| crystal | case | method | remark | electron affinity [eV] |
|---|---|---|---|---|
| Sc2Ge2S5 | ultrathin sheet | HSE06 | - | 4.83 |
| TaNbSe2S2I4 | sheet, +3% uniaxial strain in its plane, at right angles to a shortest lattice vector, other dimensions held | PBE | - | 3.64 |
| MoSe2 | ultrathin sheet | LDA | - | 3.76 |
| PtPdS4 | ultrathin sheet, biaxial in-plane strain ε = -1.5% | PBEsol | - | 5.08 |
| CaZnCl4 | sheet | HSE06 | - | 3.04 |
| Sb6STe8 | ultrathin sheet | HSE03 | - | 4.25 |
| ordered Sn0.5Ge0.5Te | ultrathin sheet | LDA | doubtful | 3.46 |
| GaS | ultrathin sheet | MS2 | - | 3.56 |
| ZrSnS2Se2 | ultrathin sheet, uniaxial ε = +2% along the shortest lattice translation | optB88-vdW | - | 6.04 |
| ordered Sn0.75Ge0.25S2 | ultrathin sheet, uniaxial ε = +3% along the shortest lattice translation | r2SCAN | - | 5.62 |
| ordered Ge0.5Sn0.5I2 | ultrathin sheet | HSE06 | - | 3.79 |
| GeSb2Te4 | ultrathin sheet, biaxial in-plane strain ε = +0.75% | HSE06@PBE | doubtful | 4.61 |
| BiSbTe3 | sheet | PBE | - | 4.43 |
| Ge2NCl | sheet, +1% biaxial strain in its plane | LDA | - | 4.28 |
| BiSbSeTe2 | ultrathin sheet | HSE06 | doubtful | 4.51 |
| CdInAlSe4 | ultrathin sheet | HSE06@PBE | - | 4.33 |